We ran HSE06 hybrid DFT on the Mn(Ti) defect in rutile TiO₂ (space group P4₂/mnm, #136) (Q = -1, S = 2, pseudo-D2h symmetry) and found that its total net spin on manganese atoms is 3.74 electrons, its total net spin on oxygen atoms is 0.09 electrons and its total net spin on titanium atoms is 0.17 electrons.